DFT results

With HSE06, we obtain for Hf on Al's site next to Li on Al's site in wurtzite AlN [P63mc] (charge 0, spin 1/2, about C1 symmetry, nucleus: N with 3 Al at 1.89 to 1.91 Å and 1 Li at 2.26 Å, with the most spin) a ¹⁴N HFC principal value A_ii (lowest in magnitude) of -14.6 MHz, a ¹⁴N principal hyperfine coupling constant (middle by magnitude) of -14.7 MHz, a largest-magnitude principal value of the ¹⁴N hyperfine tensor of 93.6 MHz and a core-polarization contribution to the ¹⁴N isotropic hyperfine coupling constant of -35.5 MHz.

With optB88-vdW, we obtain for TiCp(NMe2)3 adsorbed on bare C54-TiSi2(001) (coverage 0.64 per nm², reacted: split into TiC6H18N3 (on Si and Ti) and C5H5 (on Ti), 5 Ti-C bonds opened and 1 Ti-H bond formed) (remark: not checked against measurements; the thin slab distorts; the surface is metastable, as it has a lower form; other products may be lower) an adsorption energy of the reacted state relative to the gas-phase molecule (negative if exothermic) of -2.89 eV.

Calculations on the reaction O(surface) + 2 HBr(g) → 2 Br(surface) + H2O(g) on clean (001) surface of anatase TiO₂ with 5.5 O nm⁻² exchanged for Br at a ratio of 2 Br per O (1.28 nm² cell) with rev-vdW-DF2//r2SCAN+rVV10 (remark: not checked against measurements; a rebuilt layer, which a real surface needn't reach; the starting surface has a lower form) yield an average ΔE of reaction over the coverage range from zero to the present coverage of -1.10 eV and a mean ΔE_rxn from 3.1 nm⁻² up to this coverage of -0.42 eV.

Calculations on Os impurity in CuAl₂ [I4/mcm, no. 140] (rich limits set by the pure elements or spontaneous vacancies, ignoring other compounds) with RPBE on r2SCAN geometries (remark: the same calculation in r2SCAN missed its lab check) yield an equilibrium activation energy for diffusion by the Al vacancy mechanism, relative to its most stable site (Cu-rich limit) of 2.83 eV and an equilibrium activation energy for diffusion by the Al vacancy mechanism, relative to its most stable site (Al-rich limit) of 3.74 eV.

With DD-PBE0 on HSE06 geometries, we obtain for S_{Si}–Bi_{Si} in diamond cubic Si (charge 0, spin 1/2, about Cs symmetry, nucleus: Si with 4 Si at 2.36 to 2.37 Å, 5.87 Å from the atom with the most spin, mean of 2 alike) (remark: probably depends on the cell's size) a spin density integrated over the atom's Voronoi cell of 0.008 electrons.

Calculations on one impact of a neutral 15 eV Ar atom on chlorinated monoclinic HfO₂(-111) bearing 2.3 terminal Cl/nm² and 6.9 μ-Cl/nm² (incident along the normal, aimed at a point 0.1 Å from the highest atom, which is Cl, on a line that passes 0.07 Å from Cl 2.1 Å above the top and 0.70 Å from Hf 0.2 Å below the top, slab at 0 K, depths below the host's highest atom, negative above it) with r2SCAN molecular dynamics (remark: the total energy wasn't well conserved; one trajectory, not a mean) yield a rise in potential energy 1.3 fs into the simulation of 0.00 eV, a rise in potential energy 8.9 fs into the simulation of 0.09 eV, a rise in potential energy 16.6 fs into the simulation of 1.14 eV, a rise in potential energy 26.1 fs into the simulation of 6.82 eV, a rise in potential energy 29.8 fs into the simulation of 7.93 eV and a rise in potential energy 64.9 fs into the simulation of 4.75 eV.

Calculations on a Br atom (bonded to C of the surface; accepting an H bond from O) of reacted HBr (split into CH3Br (with CH3 from the slab, with no bond to the surface) and H (on O)) on OCH₃-functionalized α-cristobalite SiO₂(101) (4.9 groups/nm²) (coverage 0.61 per nm²) with PBEsol ΔSCF on r2SCAN+rVV10 geometries (remark: its lab check passed, but had no case like this; other products may be lower) yield a BE(Br 3d5/2) relative to E_vac of the surface prior to adsorption (single-line experimental calibration) of 75.45 eV.

With rev-vdW-DF2//r2SCAN+rVV10, we obtain for the reaction CuBr* → Cu vacancy + CuBr(g) at a top Cu atom (originally bonded to 3 Cl) on CuCl(110) (1.60 nm² cell) (remark: not checked against measurements; the whole slab distorted, so it may not be the real surface) an energy required for desorption of the etch product of 2.59 eV.

With rev-vdW-DF2, we obtain for Rh(C₂H₄)₂(C5H7O2) on O-precovered Rh(211) (7.9 O per nm²) (1.78 nm² cell, acac: acetylacetonate) (remark: this method missed its lab check on clean surfaces; the surface itself rearranges; it binds differently on the clean surface) a shift in adsorption energy vs. the clean surface (positive if weaker) of 1.11 eV.

With r2SCAN on HSE06 geometries, we obtain for a Nb_{Si} center in zinc-blende SiGe (an ordered alloy, charge 0, spin 1/2, about D2d symmetry, nucleus: Si with 4 Ge at 2.39 to 2.40 Å, 7.85 Å from the atom with the most spin, mean of 8 alike) (remark: the isotropic part lacks core polarization) a Fermi-contact hyperfine coupling a for silicon-29 of -1.38 MHz and an axial spin-dipolar term b of the ²⁹Si A-tensor (A∥ = a_iso + 2b) of 0.10 MHz.

With r2SCAN, we obtain for a monolayer of In₂Se₂Te adopting the α-In₂Se₃ structure, layer sequence Se–In–Te–In–Se from top to bottom (in a form with sixfold metals and the middle anion off-centre, on the polar form's lattice) (remark: not checked against measurements) a total-energy difference E − E(polar) of -8.88 meV per 5-atom cell.

Calculations on an In atom (bonded to 5 O; 3.71 Å from the defect) at an O vacancy (charge 0; the missing O was bonded to 3 In and 1 Zn; nearest metals In at 2.0 Å, In at 2.2 Å, In at 2.5 Å, Zn at 3.3 Å and In at 3.5 Å) in amorphous In-Zn oxide (In:Zn = 5:1) with HSE06 on r2SCAN geometries (remark: such values missed their lab check, which had only other elements; a learned potential made the glass; it may ionize in a larger cell; the sign means little, as η is near 1) yield a ¹¹⁵In quadrupole coupling C_Q (eQV_zz/h) of -124 MHz.